Within r2SCAN meta-GGA, SrCaRh4 in F-43m is found to have an electrical resistivity of a square nanowire 8 nm wide at 300 K (r2SCAN) of 111.6 μΩ-cm.
Rb3NbTe4 in #62 was studied in r2SCAN+rVV10 (remark: without LO-TO splitting), where its top zone-centre optical mode equals 273 cm^-1.